DFT results

Ti3Pd2PtGe2Si (Amm2)
functional: OFR2
mean density of states in a window of roughly ±0.2 eV centred on EF: 0.524 states/eV per atom

TiCu4 (I4/m), ε_biax = +4.5% in the (001) plane, all other strains zero
functional: DFT-r2SCAN
mean density of states in a window of roughly ±0.2 eV centred on EF: 0.504 states/eV per atom
mean in-plane normal stress in the tension-positive convention: 11.43 GPa

Zr3CrAl2C2 (P3m1)
functional: AM05
mean density of states in a window of roughly ±0.2 eV centred on EF: 0.495 states/eV per atom
spin polarization around the Fermi energy: 0.41 %
maximum atom-resolved spin moment: 1.147 μ_B

NbCo4Ti5 (P4/mmm), P = 9 GPa
functional: OFR2
mean density of states in a window of roughly ±0.2 eV centred on EF: 0.743 states/eV per atom
spin polarization around the Fermi energy: 35.95 %
maximum atom-resolved spin moment: 1.045 μ_B

V5Se4 (I4/m), +0.75% biaxial strain in the (001) plane
functional: DFT-PBEsol
remark: doubtful: the average over energy may be far from the value at the Fermi level itself, and can even change the other way
mean density of states in a window of roughly ±0.2 eV centred on EF: 0.697 states/eV per atom

Pt2NiGe3 (R3m)
functional: DFT-HSE06
mean density of states in a window of roughly ±0.2 eV centred on EF: 0.378 states/eV per atom

Ta2Ir (I4/mmm), -2% uniaxial strain along [001]
functional: MS2
mean density of states in a window of roughly ±0.2 eV centred on EF: 0.986 states/eV per atom
Fermi-surface average of vF: 3.512 10⁵ m/s
elastic strain energy: 5.238 meV atom⁻¹
axial stress under uniaxial loading (tensile positive): -4.482 GPa

MnNi2Al5 (I4/mmm)
functional: WC
mean density of states in a window of roughly ±0.2 eV centred on EF: 0.334 states/eV per atom
spin polarization around the Fermi energy: -5.75 %
maximum atom-resolved spin moment: 2.397 μ_B

beta-MoGe2, ε_biax = +2.4% in the (100) plane, all other strains zero
functional: SG4
mean density of states in a window of roughly ±0.2 eV centred on EF: 0.289 states/eV per atom
Fermi-surface average of vF: 3.936 10⁵ m/s
elastic strain energy: 21.55 meV atom⁻¹
mean in-plane normal stress in the tension-positive convention: 9.292 GPa

NbSe (P4/nmm)
functional: DFT (LDA)
remark: doubtful: it relaxed to a cell whose proportions differ from the given one's by over 8%
mean density of states in a window of roughly ±0.2 eV centred on EF: 0.792 states/eV per atom
Fermi-surface average of vF: 4.094 10⁵ m/s

Sc2InS (R-3m)
functional: MN15-L
mean density of states in a window of roughly ±0.2 eV centred on EF: 0.470 states/eV per atom
Fermi-surface average of vF: 4.302 10⁵ m/s

MnIn (P4/mmm)
functional: TPSS
mean density of states in a window of roughly ±0.2 eV centred on EF: 0.735 states/eV per atom
Fermi-surface average of vF: 4.136 10⁵ m/s
spin polarization around the Fermi energy: -31.20 %
maximum atom-resolved spin moment: 3.180 μ_B

ScNi4Zn (F-43m), -0.75% equibiaxial strain in (001)
functional: DFT-HSE06
mean density of states in a window of roughly ±0.2 eV centred on EF: 0.390 states/eV per atom
elastic strain energy: 0.976 meV atom⁻¹
mean in-plane normal stress in the tension-positive convention: -1.713 GPa

MgSn3N4 (Pm-3m)
functional: TM
mean density of states in a window of roughly ±0.2 eV centred on EF: 0.209 states/eV per atom

Mn2B (I4/mcm)
functional: SCAN
mean density of states in a window of roughly ±0.2 eV centred on EF: 0.780 states/eV per atom

AgPd5Cd2 (I4/mmm)
functional: DFT-HSE06
mean density of states in a window of roughly ±0.2 eV centred on EF: 0.288 states/eV per atom

AlB2 (P6/mmm), +2% [11-20] uniaxial strain
functional: v2-sregTM
mean density of states in a window of roughly ±0.2 eV centred on EF: 0.122 states/eV per atom

NiAl3 (Pmmm)
functional: DFT-r2SCAN
mean density of states in a window of roughly ±0.2 eV centred on EF: 0.387 states/eV per atom
Fermi-surface average of vF: 7.535 10⁵ m/s

HfCuSiAs (P4/nmm), +1.5% shear strain between [001] and [100]
functional: DFT-PBEsol
mean density of states in a window of roughly ±0.2 eV centred on EF: 0.177 states/eV per atom
elastic strain energy: 0.890 meV atom⁻¹
τ_shear: 1.248 GPa

Pd (Fm-3m)
functional: AM05
mean density of states in a window of roughly ±0.2 eV centred on EF: 2.222 states/eV per atom
Fermi-surface average of vF: 2.984 10⁵ m/s

MgTiCdGa (Pmmm), -0.5% equibiaxial strain in (010)
functional: DFT-HSE06
mean density of states in a window of roughly ±0.2 eV centred on EF: 0.308 states/eV per atom
Fermi-surface average of vF: 6.316 10⁵ m/s

Mn6Ga2C (Fm-3m)
functional: DFT-r2SCAN
mean density of states in a window of roughly ±0.2 eV centred on EF: 0.605 states/eV per atom
spin polarization around the Fermi energy: -59.52 %
maximum atom-resolved spin moment: 2.910 μ_B

La2TaPt4Si3 (P-4m2)
functional: DFT-HSE06
mean density of states in a window of roughly ±0.2 eV centred on EF: 0.480 states/eV per atom

La2Li2HfZrPt4 (C222)
functional: HSEsol+SOC
mean density of states in a window of roughly ±0.2 eV centred on EF: 0.508 states/eV per atom